Within r²SCAN, from the elastic constants, tetragonal Au1 Ga2 Ge7 Ir8 Ta9 (space group I-4m2) is found to have a longitudinal sound speed of a polycrystal of 4.81 km/s, a shear sound speed of a polycrystal of 2.45 km/s and a Debye temperature from the elastic constants of 311 K. MgMnV(BO3)2 (space group P2/m) was studied in r2SCAN, where its density equals 3.80 g/cm³ and its cohesive energy equals 6.05 eV/atom. V2SiO4 (space group Pmma) was studied in r²SCAN+U, where its density equals 4.36 g/cm³ and its energy above competing phases equals 80 meV/atom. monoclinic ordered LaTa0.5Nb0.5O4 (space group Cm) was studied in DD-r²SCANH with spin-orbit coupling, where its calculated band gap equals 5.20 eV. monoclinic chromium difluoride (CrF2) (space group P2_1/c) was studied in HSE06 (remark: without scattering by spins), where its lattice thermal conductivity along a at 300 K by the Boltzmann equation in HSE06 equals 4.44 W/(m K), its lattice thermal conductivity along b at 300 K by the Boltzmann equation in HSE06 equals 5.17 W/(m K), its lattice thermal conductivity along c at 300 K by the Boltzmann equation in HSE06 equals 10.25 W/(m K), its mean lattice thermal conductivity with one isotope of each element at 300 K by the Boltzmann equation in HSE06 equals 5.83 W/(m K) and its lattice thermal conductivity in its best direction at 300 K by the Boltzmann equation in HSE06 equals 10.25 W/(m K). RuIrSb5Te (space group C2/m) was studied in r2SCAN, where its density equals 8.42 g/cm³, its energy above competing phases equals 12 meV/atom and its cohesive energy equals 3.90 eV/atom. Within r2SCAN, hexagonal B3 C5 Li4 (space group P-6m2) is found to have a density of 2.26 g/cm³, an energy above competing phases of 23 meV/atom, a cohesive energy of 5.57 eV/atom and a states at Fermi level of 0.05 per eV per atom. InSiSe3 (space group R-3) was studied in rev-vdW-DF2, where its energy of formation equals -0.48 eV per atom.